Computed values

SrMnSiO5 (P-1); DFT-r2SCAN; formation energy -2.77 eV per atom